Calculated properties

2H-WSe2, Si dopant on a Se site (SiSe), 1-in-16 replacement; LDA; calculated largest gap near EF: 0.228 eV; calculated highest occupied to lowest unoccupied eigenvalue gap: 0.228 eV; vs experiment: undoped WSe2 (2H, P63/mmc): band gap 1.2 eV (bulk, indirect)
A15 PtMo3, Ni dopant on a Pt site (NiPt), 1-in-8 replacement; PBEsol; substitution energy E_sub: 0.55 eV
Zn5PtLa6 (C2/m, No. 12), neutral Zn vacancy (VZn) (next to 8 La, 2 Pt and 4 Zn), 36-atom supercell; HSE06; average DOS within approximately ±0.4 eV of the Fermi level: 0.698 states/eV per atom
CuNi14Cr (P4/mmm, No. 123), neutral Ni vacancy (VNi) (site 1 of 5), 32-atom supercell, elemental reference states; PBEsol; energy of formation: 1.60 eV